Rb₂AgPBr₆ in Fm3̄m | r2SCAN+rVV10 | first-neighbor distance r(P–Br) 2.57 angstrom | first-neighbor distance r(Ag–Br) 2.75 angstrom | first-neighbor distance r(Rb–Br) 3.76 angstrom
NaAlMo2O8 in P-3m1 | r2SCAN | ⟨q_Bader⟩(Na) 0.91 e | ⟨q_Bader⟩(Al) 2.62 e | ⟨q_Bader⟩(Mo) 2.77 e | ⟨q_Bader⟩(O) -1.13 e